According to ωB97X-D3(BJ), the gas-phase abstraction Ni(tmeda)Cl2 + Cl → Ni(CH3N(CH2)CH2CH2N(CH3)CH3)Cl2 + HCl (tmeda: tetramethylethylenediamine) (remark: spin-contaminated) has a net atomic charge of Ni in the first product by Hirshfeld partitioning of 0.20 e.